DFT results

formula, space group, case, theory, remark, electron band mass [m_e]
NiNb2O6, P-421m, -, r²SCAN, doubtful, 1.27
octahydridosilsesquioxane (Si2O3H2), -, -, rev-vdW-DF2, -, 1.25
Au2ZnSiSe2Te2, C2, -, rMGGAC, -, 0.41
Ga5AlP2As4, Pmm2, sheared by +5.4% between the [010] and [001] axes, GGA-PBEsol, -, 0.16
PtS2Cl6, P-1, external pressure of 2 GPa, r2SCAN+rVV10, -, 0.71
Fr2PtF6, Fm-3m, -, mTASK, -, 5.74
C4H4I2ZnN2, C2/c, on the lattice of C4H4I2HgN2, rVV10, -, 2.42
Sn2SeTe, Pmn21, -, r2SCAN+rVV10, -, 0.22
cubic perovskite barium zirconium oxide, -, -, GGA-PBEsol, -, 0.48
HfSn3O8, P2, external pressure of 3 GPa, GGA-PBEsol, -, 0.28
La2Zr2O7 (lanthanum zirconium oxide), Fd-3m, ε_biax = +1% in the (001) plane, HSE, -, 0.84
Al2PAs, Pmn21, -, GGA-PBEsol, -, 0.32
Pb2AlTaO6, P4/mmm, -, r2SCAN+SOC, doubtful, 0.44
CaBiSe2Br, C2/m, ε_biax = +0.75% in the (001) plane, r²SCAN, -, 0.32
C4H2N10O7, Pc, at 6 GPa, rVV10, doubtful, 3.56
Li3BiO4, I4/mmm, -, GGA-PBEsol, -, 0.59
CHI3, P63, external pressure of 8 GPa, r2SCAN+D3(BJ), -, 0.41
MgCd3STe3, R3m, -, DFT-LDA, -, 0.10
B3 beryllium telluride, -, "+1.6% (111) biaxial strain, out-of-plane dimension fixed", HLE17, -, 0.41
CB4Cl6O, R3m, at 0.5 GPa, r2SCAN+D4, doubtful, 2.09
Rb2MgBr2Cl2, I4/mmm, in the Cs2MgBr2Cl2 lattice, r2SCAN+SOC, -, 0.39
ZrTiPd2Si2, R3m, +2.4% biaxial strain in the (11-20) plane, DFT-LDA, doubtful, 0.82
Ba2CaAs2, Ibam, -, GLLB-SC, -, 0.38
MgCdZn2O4, R3m, -, DFT-LDA, -, 0.15
NaLiZrF6, P312, in the NaLiTiF6 lattice, DFT-LDA, doubtful, 4.61
Bi4Se7S, Cm, -, optB88-vdW, doubtful: the differences between the cells may be largely numerical noise or rounding, 0.21
AcLaTl2Te3Se, C2/m, ε_biax = -1% in the (001) plane, GGA-PBEsol, -, 0.64
C12H4F4Br2O2, P-1, -, optPBE-vdW, doubtful, 2.44
C14H12O8S4, P-1, external pressure of 4.5 GPa, rVV10, -, 3.63
C26H26Br2N2O3, P-1, -, HSE06+D3(BJ), doubtful: the cell isn't fully relaxed, 6.17
C10H9BrClNO2, P21, external pressure of 4 GPa, r2SCAN+rVV10+SOC, -, 2.39
Cu2Bi2O2SSe, P4mm, -, DFT-LDA, -, 0.19